First-principles data

According to GGA-PBEsol, Li2SnCSiO7 (space group P21/m) has a mean distance from the Li site to its 6 nearest neighbours of 2.274 Å.
At the r²SCAN level, Li3In2CoO6 (space group C2/m) shows a mean distance from the Li site to its 6 nearest neighbours of 2.207 Å.